Simulation summary

crystal & symmetry & method & result \\
\hline
V$_2$CrNiIr$_2$Al$_2$ & P$\bar{4}$m2, tetragonal & DFT (r2SCAN) & imaginary part of the interband dielectric function at 3 eV 24; imaginary part of the interband dielectric function at 5 eV 10 \\
Ti$_{10}$Si$_3$As$_3$ & P$\bar{6}$2m, hexagonal & DFT (r2SCAN) & imaginary part of the interband dielectric function at 0.5 eV 62; imaginary part of the interband dielectric function at 0.75 eV 40; imaginary part of the interband dielectric function at 1 eV 33; imaginary part of the interband dielectric function at 1.25 eV 32; imaginary part of the interband dielectric function at 1.5 eV 29; imaginary part of the interband dielectric function at 2 eV 18 \\